Q: What does r²SCAN give for Al4Co7IrTa4 (Fd-3m) (far configuration)?
A: The shortest Ir···Ir pair distance d_min is 5.173 Å.